When the reaction HCl* → Cl* + H* on Al/Cu-terminated θ-CuAl2(101) is calculated with rev-vdW-DF2 (remark: this method missed its lab check), the energy barrier for the surface reaction from the adsorbed initial state is 0.07 eV and the apparent activation barrier, referenced to the gas-phase reactant is -0.19 eV.
When fluorine at an interstitial site paired with an aluminum substitutional on silicon in 4H-silicon carbide in P6_3mc (4H polytype, charge -1, spin 1/2, on the hexagonal site of Si, about C1 symmetry) is calculated with DD-PBE0 on HSE06 geometries (remark: this charge is never the stable one), the sum of Al atomic spin populations is 0.05 electrons, the sum of C atomic spin populations is 0.84 electrons, the sum of F atomic spin populations is 0.07 electrons and the sum of Si atomic spin populations is 0.05 electrons.
When a Ga atom (bonded to 4 O; 3.82 Å from the defect) at an O vacancy (charge +2; the missing O was bonded to 3 In; nearest metals In at 2.2 Å, In at 2.3 Å, In at 2.4 Å, Ga at 3.6 Å and Ga at 3.8 Å) in a-InGaO (In:Ga = 3:1) is calculated with LAK on r2SCAN geometries (remark: such values missed their lab check; a learned potential made the glass; includes a lasting rearrangement of the glass), the ⁷¹Ga quadrupole coupling constant (C_Q) is -15.1 MHz.
When a surface Hf atom (bonded to 6 O, and to N of the adsorbate; 0.6 Å below the adsorbate-free surface's top heavy atom) beside intact adsorbed HfCp(NMe2)3 on clean (001)-oriented monoclinic HfO2 surface (coverage 0.95 per nm²) is calculated with HSE06 ΔSCF on r2SCAN+rVV10 geometries (remark: its lab check passed, but had no case like this; the surface is metastable, as it has a lower form; partly dissociated, with a bond stretched by over 18%; its calibration, in a metal, may not carry over; a bond of the surface opens; less sure for a transition metal in a compound), the Hf 4f7/2 BE (vs. E_vac of the adsorbate-free surface, one-point calibration to experiment) is 21.89 eV.
We ran PBEsol ΔSCF on r2SCAN+rVV10 geometries on an N atom (bonded to 2 C and Zr, and to Ti of the surface; one of 3 alike) of intact adsorbed Zr(NMe2)4 on bare C54-TiSi2(001) (coverage 0.64 per nm²) (remark: not checked against measurements; the thin slab distorts; the surface is metastable, as it has a lower form; a bond of the surface opens) and found that its N 1s XPS chemical shift vs. N bonded to 2 C and Zr in gas-phase Zr[N(CH3)2]4 (adsorbate-free surface work function added) is -0.30 eV.
When the reaction O-H* + SiH2Cl2 → O-SiH2Cl* + HCl (first ligand exchange) on hydroxylated anatase TiO2(001) (4.7 terminal OH nm⁻²) (1.28 nm² cell) is calculated with HSE06-D3(BJ)//r2SCAN+rVV10 (remark: not checked against measurements), the E_rxn at the most stable site found (separated products vs. separated reactants) is -0.39 eV.
When an O atom (bonded to 3 Ga; 1.94 Å from the defect) at interstitial H (charge +1; as a hydroxyl; nearest metals Ga at 2.3 Å, Ga at 2.4 Å, Ga at 2.7 Å, Ga at 2.7 Å and Ga at 3.0 Å) in amorphous Ga2O3 is calculated with HSE06 on r2SCAN geometries (remark: such values missed their lab check; a learned potential made the glass), the oxygen-17 quadrupolar coupling C_Q is 5.12 MHz.
We ran HSE06-D3(BJ)//r2SCAN+rVV10 on a neutral Pb atom on Si's site in clean Si(111)-(2×2) adatom reconstruction (1.54 nm² cell) (remark: r2SCAN+rVV10 missed its lab check) and found that its segregation energy from layer 6 to the adatom position, negative if favored is -1.79 eV, its segregation energy from layer 6 to an outermost-layer site under an adatom, negative if favored is -0.90 eV, its segregation energy L6 → L1 (3-fold), negative = favourable is -1.20 eV, its subsurface segregation energy from layer 6 to layer 2, negative if favored is -0.47 eV and its segregation energy from the 6th to the 3rd atomic layer, negative if favorable is -0.24 eV.
When a Zn atom (bonded to 4 O; 3.64 Å from the defect) at interstitial H (charge +1; as a hydroxyl; nearest metals Zn at 2.4 Å, Zn at 2.5 Å, Zn at 2.6 Å, Zn at 2.7 Å and In at 2.7 Å) in amorphous In-Zn oxide (In:Zn = 1:2) is calculated with LAK on r2SCAN geometries (remark: such values missed their lab check; a learned potential made the glass), the ⁶⁷Zn C_Q is 23.2 MHz.
When a single chromium adatom at an A-type step, with its square microfacet, on Rh(111) is calculated with transition-state theory on PBEsol (remark: the same calculation in r2SCAN+rVV10 missed its lab check on barriers), the intralayer hop rate per path on the terrace, 25 °C is 1.8e+09 s⁻¹, the intralayer hop rate per path on the terrace, 100 °C is 8.2e+09 s⁻¹, the intralayer hop rate per path on the terrace, 250 °C is 4.5e+10 s⁻¹ and the intralayer hop rate per path on the terrace, 400 °C is 1.2e+11 s⁻¹.
When a titanium substitutional on magnesium paired with a nitrogen substitutional on oxygen in periclase (magnesium oxide) (charge +2, spin 1/2, about C2v symmetry, nucleus: Mg with 5 O at 2.03 to 2.17 Å and 1 N at 2.18 Å, 2.18 Å from the atom with the most spin, mean of 4 alike) is calculated with DD-PBE0 on HSE06 geometries, the CQ(²⁵Mg) is 1.91 MHz and the N↑ − N↓ in the atom's Voronoi cell is 0.013 electrons.
When substitutional O on the As site at the As core of a Lomer dislocation in gallium arsenide in F-43m (Burgers vector 1/2⟨110⟩, line along ⟨110⟩, glide plane (001), core structure: 5/7 ring, one defect per 16.0 Å of line) is calculated with r2SCAN (remark: this method missed its lab check in Si; includes the potential of a charged line, which depends on the cell; the crystal between the cell's cores is strongly sheared), the Eb to the dislocation (Eb > 0 attractive), EF − E_VBM = 0.24 eV is 1.43 eV and the Eb to the dislocation (Eb > 0 attractive), EF − E_VBM = 0.37 eV is 1.43 eV.
When Zr(i) diffusion in zircon-type hafnium silicate (path: the lowest for long-range travel along one line, charge +2) is calculated with r2SCAN (remark: not checked against measurements), the minimum eigenvalue of ΔPij = Pij(saddle) − ⟨Pij(ground state)⟩, averaged over orientations, P being the elastic dipole tensor (positive for expansion) is -4.5 eV, the intermediate principal value of the saddle-point elastic dipole tensor relative to the orientation-averaged ground state (positive = expansive) is 2.5 eV and the max. principal value of the migration dipole tensor, transition state minus orientational average of the ground state (> 0 for expansion) is 10.2 eV.
When a rhodium substitutional on aluminum in sapphire (alumina) (charge +2, spin 1, about C1 symmetry, nucleus: O with 3 Al at 1.89 to 2.06 Å and 1 Rh at 1.90 Å, 1.9 Å from the atom with the most spin) is calculated with HSE06, the p-orbital spin population in the atom's PAW sphere is 0.142 electrons.
When the band of the O-H stretch of OH bonded to Hf (the lower in wavenumber of 2 such; one mode per cell) at the reacting site after the step Hf-O-H* + Ti(OMe)4 → Hf-O-Ti(OMe)3* + MeOH (earlier: HfCl4 binds at O-H and loses Cl as HCl, then H2O replaces the grafted group's Cl with OH, releasing HCl (three times)) on hydroxylated α-cristobalite SiO2(101) (single silanols, 4.9 OH/nm²) (1.6 nm² cell) is calculated with r2SCAN+rVV10 (remark: such values missed their lab check in r2SCAN+rVV10; the product may have lower forms), the ω_harm is 3807 cm-1, the Morse estimate of the anharmonic vibrational wave number is 3622 cm-1 and the ν̃_harm with H replaced by ²H is 2770 cm-1.
We ran rev-vdW-DF2 on a 2-atom Zn cluster on Si(100)-(2×1), with one H on each dimer atom (lowest form found, unreacted with the surface) (remark: the same calculation in r2SCAN+rVV10 missed its lab check) and found that its per-atom dissociation energy of the supported cluster into isolated adatoms is 0.04 eV, its E_detach (one atom to an isolated adatom) is 0.08 eV, its formation energy per atom with respect to bulk metal is 0.91 eV and its energy released per atom on forming the adsorbed cluster from free gas-phase atoms (positive if exothermic) is 0.20 eV.
When the ligand-exchange pathway from BBr3 + Al(CH3)2Cl to BBr2Cl + Al(CH3)2Br in the gas phase is calculated with PBE0-D3(BJ)//ωB97X-D3(BJ) (remark: not checked against measurements), the 298 K reaction enthalpy is -10.7 kJ mol⁻¹.
When Ir solute in dimolybdenum carbide in Pbcn (rich limits set by the pure elements or spontaneous vacancies, ignoring other compounds) is calculated with optB86b-vdW on r2SCAN geometries (remark: the same calculation in r2SCAN missed its lab check), the Mo-rich equilibrium activation enthalpy of diffusion via V_Mo, with its most stable site as the zero of energy is 5.03 eV and the activation energy for Mo-vacancy-mediated diffusion at equilibrium under C-rich conditions, referenced to the most stable site is 4.75 eV.
When the recoil ejection of MoCl3 from the surface of 1L MoS2 + 2.9 Cl nm⁻² (kick along the outward normal to the group MoCl3 as a whole, which has 2 Mo-S bonds to the surface and whose Mo lies 2.06 Å below the highest atom, 1.40 nm² cell at 0 K) is calculated with r2SCAN (remark: not checked against measurements), the frozen-fragment dissociation energy for loss of neutral MoCl3 is 3.62 eV.
When the etch step *AlCl2 + HCl(g) → *AlCl2-Cl + H (on 1 N), where Cl is shared with Al (HCl splitting its H-Cl bond; once the site has reacted with 2 HCl) on unpassivated AlN(10-10) surface (0.93 nm² cell) is calculated with r2SCAN+rVV10 (remark: the molecule first splits at other atoms; the reference surface relaxed to a lower form; the saddle covers only a later part of the step; the site starts with other ligands than the equation's; charges from the smooth valence density), the overall Bader (AIM) charge on the atoms of gas-phase origin at the TS geometry is -0.41 e.
When a gold substitutional on titanium in tetragonal strontium titanate (net spin 0 μB at charge +1 and 1 μB at charge 0) is calculated with r2SCAN (remark: one charge is never the lowest (negative U); the carrier changes its orbital on the way; depends on the cell's size; may include a distortion of the host itself; from an extrapolated curve; such barriers missed their lab check, and real ones can be far lower), the classical thermal barrier for electron capture from the 1D configuration-coordinate model, starting charge state +1 is 0.03 eV.
When the etch step (*Ge)3GeF + H2O(g) → (*Ge)3Ge(OH) + HF(g) (H2O replacing F) on Ge(111) with one F on each top Ge atom (1.25 nm² cell) is calculated with ωB97M-V//r2SCAN+rVV10 with a CCSD(T) cluster correction (remark: not checked against measurements), the binding energy of the reactant on the surface before reaction (negative if bound) is -0.55 eV, the E_rxn, isolated reactants to isolated products is 0.07 eV, the energy of the adsorbed products relative to the separated reactants, before desorption is -0.33 eV and the E_des(product) is 0.40 eV.
When an In atom (neighbours O at 2.06, 2.07, 2.14, 2.19 and 2.23 Å; nearest metal Zn at 3.04 Å; 2.48 Å from the defect) at an O vacancy (charge +2; the missing O was bonded to 3 In; nearest metals In at 2.0 Å, In at 2.5 Å, In at 3.4 Å, In at 3.5 Å and In at 3.7 Å) in a-InZnO (In:Zn = 2:1) is calculated with r2SCAN (remark: such values missed their lab check, which had only other elements; a learned potential made the glass), the ¹¹⁵In NQCC (C_Q) is 218 MHz and the electric field gradient asymmetry parameter is 0.83.
When the reaction F* + BF2* → BF3 (ligand's removal by a reducing agent's fragment; following BF3 → BF2* + F*; the grafted B is bonded to one Al of the surface) on Al(111) clean surface (1.10 nm² cell) is calculated with r2SCAN+rVV10, the R(B-F) in the transition-state geometry, new bond is 1.97 Å, the transition-state interatomic distance of the B–Al bond broken in the reaction is 2.22 Å, the transition-state interatomic distance of the F–Al bond broken in the reaction is 1.74 Å and the lower bound on the TS imaginary frequency is 167 cm-1.